r2SCAN+rVV10 gives the (100) surface of BiO2 (space group C2/c) (against: InP) a semilocal ionisation energy of 5.65 eV and a semilocal electron affinity of 4.30 eV.